Calculated properties

crystal	space group	theory	remark	excess enthalpy over a mechanical mixture of C2/m Ba6S5 and C2/m Ba6Se5 [meV per atom]
Ba6SSe4	No. 12	DFT-HSE06	doubtful: it includes the strain energy of another functional's geometry	2.719